Simulation summary

formula  symmetry  case  functional  result
Rb2HgGe(100) surface  Cmcm, orthorhombic  -  DFT (r2SCAN)  E_vac − E_VBM 1.53 eV
AgAlSi2AsP3  P1, triclinic  carriers: holes  a model fitted to full electron-phonon transport (PBEsol, on bands fitted to HSE06's, with spin-orbit coupling)  maximum power factor S²σ with holes as carriers 28 μW/(cm K²)
PtTiO4  Cmmm, orthorhombic  -  hybrid DFT (HSE06)  calculated lowest direct bandgap 1.34 eV
MgInGaTe2Se2  R3m, rhombohedral  -  HSE06, with r²SCAN's spin-orbit correction  calculated bandgap of the photodiode absorber 1.67 eV